Computed values

orthorhombic perovskite rubidium niobate, neutral O vacancy defect (Vac$_{\mathrm{O}}$) (next to 1 Nb), 30-atom supercell, elemental reference states
functional: BLYP
remark: doubtful: it includes the strain energy of another functional's geometry
formation energy: 4.79 eV

ordered Sb$_2$Se$_{0.5}$Te$_{2.5}$ (P-1), neutral Te vacancy defect (Vac$_{\mathrm{Te}}$) (site 3 of 3), 30-atom supercell, elemental reference states
functional: r²SCAN+D3(BJ)
remark: doubtful: it includes the strain energy of another functional's geometry
formation energy: 1.66 eV

LiZnN (lithium zinc nitride) (F-43m), neutral N self-interstitial (N$_{\mathrm{i}}$), 48-atom supercell, elemental reference states
functional: GGA-PBE
formation energy: 3.11 eV

intermetallic YbMg$_2$Bi$_2$ (P-3m1), neutral Mg vacancy defect (Vac$_{\mathrm{Mg}}$), 30-atom supercell at -1.2% equibiaxial strain parallel to (0001), pure elements as reservoirs
functional: GGA-PBE
remark: doubtful
formation energy: 1.68 eV

ordered Ge$_{0.4}$Si$_{0.6}$C (R3m), neutral Si vacancy defect (Vac$_{\mathrm{Si}}$) (site 1 of 3), 40-atom supercell, elemental reference states
functional: GGA-PBE
remark: doubtful: it includes the strain energy of another functional's geometry
formation energy: 5.67 eV

barium cadmium phosphide BaCd$_2$P$_2$ (P-3m1), neutral Ba vacancy defect (Vac$_{\mathrm{Ba}}$), 30-atom supercell, elemental reference states
functional: GGA-PBEsol
remark: doubtful: it includes the strain energy of another functional's geometry
formation energy: 4.66 eV

Ga$_2$In$_4$P$_3$As$_3$ (P1), neutral In on the P site (In$_{\mathrm{P}}$) (site 2 of 3), 24-atom supercell, elemental reference states
functional: GGA-PBE
remark: doubtful
formation energy: 1.82 eV

magnesium yttrium telluride MgY$_2$Te$_4$ (P-6m2), neutral Y on the Mg site (Y$_{\mathrm{Mg}}$), 28-atom supercell, elemental reference states
functional: PET-OMat-S (machine-learned potential)
formation energy: -0.98 eV

ordered HfSn$_{0.5}$Si$_{0.5}$O$_4$ (Cmm2), neutral O vacancy defect (Vac$_{\mathrm{O}}$) (site 2 of 4), 24-atom supercell, elemental reference states
functional: r2SCAN meta-GGA
formation energy: 5.19 eV

ordered W$_{0.5}$Mo$_{0.5}$STe (P3m1), neutral Te vacancy defect (Vac$_{\mathrm{Te}}$) (next to 3 Mo), 24-atom supercell, elemental reference states
functional: rev-vdW-DF2
formation energy: 2.20 eV

CaSeO$_4$ (calcium selenate) (I4$_1$/a), neutral Ca vacancy defect (Vac$_{\mathrm{Ca}}$), 24-atom supercell, elemental reference states
functional: DFT-LDA
remark: doubtful: it includes the strain energy of another functional's geometry
formation energy: 11.95 eV

beta-silicon nitride, neutral Si vacancy defect (Vac$_{\mathrm{Si}}$), in the silicon-rich limit, using a cell of 28 atoms
functional: PET-OMat-S (machine-learned potential)
formation energy: 11.23 eV

delta-Al3Ni2 (P-3m1), neutral Al vacancy (6-fold site), 30-atom cell, Ni-rich
functional: SCAN
remark: doubtful: it includes the strain energy of another functional's geometry
formation energy: 2.40 eV

GeBiSb3Te7 (P3m1), neutral Te vacancy (site 6 of 7), 36-atom cell, from the pure elements
functional: rev-vdW-DF2
remark: doubtful
formation energy: 1.91 eV

niobium tungsten sulfide NbWS$_4$ (P-6m2), neutral W vacancy defect (Vac$_{\mathrm{W}}$), 24-atom supercell, elemental reference states
functional: PET-OMAD-S (machine-learned potential)
remark: doubtful: it includes the strain energy of another functional's geometry
formation energy: 6.18 eV

Zn$_3$SSe$_2$ (P3m1), neutral S self-interstitial (S$_{\mathrm{i}}$), 24-atom supercell, elemental reference states
functional: PET-OMat-S+D3(BJ) (machine-learned potential)
formation energy: 1.82 eV

diamond cubic silicon (Fd-3m), neutral lattice vacancy (Vac$_{\mathrm{Si}}$), 32-atom supercell, elemental reference states
functional: r2SCAN meta-GGA
remark: doubtful: it includes the strain energy of another functional's geometry
formation energy: 4.06 eV
measured: Si (Fd-3m): vacancy formation energy = 4 eV (high-purity bulk, sealed in hydrogen atmosphere)

ordered InTe$_{0.125}$S$_{0.125}$Se$_{0.75}$ (Cm), neutral Te self-interstitial (Te$_{\mathrm{i}}$), 32-atom supercell, elemental reference states
functional: r²SCAN+D3(BJ)+SOC
remark: doubtful: it includes the strain energy of another functional's geometry
formation energy: 1.43 eV

cubic cesium hexafluoroaluminate, neutral Cs vacancy defect (Vac$_{\mathrm{Cs}}$) (6-fold site), 40-atom supercell, elemental reference states
functional: r2SCAN meta-GGA
remark: doubtful: the cells may differ in a second way, such as a distortion that only some of them made, so their differences needn't come from the stated change
formation energy: 6.07 eV

tetragonal lead titanate, neutral O vacancy defect (Vac$_{\mathrm{O}}$) (next to 2 Ti), 30-atom supercell, elemental reference states
functional: SevenNet-0+D3(BJ) (machine-learned potential)
formation energy: 5.10 eV

intermetallic RhCo (P-6m2), neutral Co vacancy defect (Vac$_{\mathrm{Co}}$), Co-rich chemical potentials, 36 atoms per supercell, biaxial ε$_∥$ = +2% in (0001)
functional: PET-OMat-S (machine-learned potential)
formation energy: 1.47 eV

ordered Na$_{0.5}$Li$_{0.5}$C (C2), neutral C vacancy defect (Vac$_{\mathrm{C}}$) (site 3 of 3), 24-atom supercell, elemental reference states
functional: GGA-PBE
formation energy: 3.52 eV

GeSi3 (R3m), neutral Si vacancy (next to 4 Si), 28-atom cell, Ge-rich
functional: MACE-MPA-0 (machine-learned potential)
formation energy: 2.16 eV

ZrHf$_2$S$_4$Se$_2$ (C2/m), neutral Hf self-interstitial (Hf$_{\mathrm{i}}$), 27-atom supercell, elemental reference states
functional: revTPSS
remark: doubtful: it includes the strain energy of another functional's geometry
formation energy: -1.37 eV

W$_2$B (ditungsten boride) (I4/mcm), neutral H interstitial (H$_{\mathrm{i}}$), in the boron-rich limit, using a cell of 24 atoms
functional: SevenNet-l3i5 (machine-learned potential)
formation energy: 0.51 eV

Hf2CN (R-3m), neutral N-on-C antisite, 52-atom cell, from the pure elements
functional: r2SCAN meta-GGA
remark: doubtful: it includes the strain energy of another functional's geometry
formation energy: -1.43 eV

ordered Sc$_{0.4}$In$_{0.4}$Al$_{0.2}$N (R3m), neutral Al on the Sc site (Al$_{\mathrm{Sc}}$) (site 2 of 2), 40-atom supercell, elemental reference states
functional: PET-OMat-S (machine-learned potential)
formation energy: 2.00 eV

ordered Ge$_{0.4}$Si$_{0.6}$ (Cm), neutral Si vacancy defect (Vac$_{\mathrm{Si}}$) (site 3 of 6), in the silicon-rich limit, using a cell of 30 atoms
functional: GGA-PBEsol
formation energy: 3.35 eV

GaP (gallium phosphide) (R-3m), neutral Ga on the P site (Ga$_{\mathrm{P}}$), P-rich chemical potentials, 28 atoms per supercell, biaxial ε$_∥$ = +0.75% in (0001)
functional: GGA-PBEsol
formation energy: 2.33 eV

ordered Ge$_2$Sn$_{0.5}$Si$_{0.5}$N$_4$ (R3m), neutral H interstitial (H$_{\mathrm{i}}$), 28-atom supercell, elemental reference states
functional: GGA-PBEsol
remark: doubtful: it includes the strain energy of another functional's geometry
formation energy: 1.18 eV

AlBAs$_2$ (R3m), neutral As vacancy defect (Vac$_{\mathrm{As}}$) (next to 1 B), 28-atom supercell, elemental reference states
functional: GGA-PBE
remark: doubtful: it includes the strain energy of another functional's geometry
formation energy: 0.67 eV

Sc5Si3 (P63/mcm), neutral Si vacancy, 32-atom cell, Sc-rich
functional: GGA-PBEsol
formation energy: 1.00 eV